First-principles data

gaseous Fe(cod)⁻ (quartet, anion of: (1,5-cyclooctadiene)iron) was studied in B2GP-PLYP-D3(BJ)//ωB97X-D3(BJ) (remark: the doublet is spin-contaminated, so the true gap may differ much; a ground state's spin is unsure; more diffuse functions might bind the anion more), where its E_elec(S = 1/2) − E_elec(S = 3/2) equals 0.09 eV.